We ran r²SCAN on HSE06 geometries on the (Ti_Al + Zn_Al) complex in aluminum nitride (AlN) (charge +1, spin 1/2, about Cs symmetry, nucleus: Ti with 4 N at 1.89 to 1.93 Å, part of the defect, 4.95 Å from the atom with the most spin) (remark: not checked against measurements) and found that its quadrupole coupling eQVzz/h of ⁴⁷Ti is 11.8 MHz. When Ru_Ti in rutile titanium dioxide (charge 0, spin 1, about D2h symmetry, nucleus: Ti with 6 O at 1.91 to 1.99 Å, 3.59 Å from the atom with the most spin, mean of 4 alike) is calculated with PBEsol on HSE06 geometries (remark: not checked against measurements), the quadrupole coupling eQVzz/h of ⁴⁷Ti is -16.0 MHz.